TiIrZn2 (F-43m) by r2SCAN+SOC -> D(E) averaged from about 0.4 eV below to about 0.4 eV above EF 0.621 states/eV per atom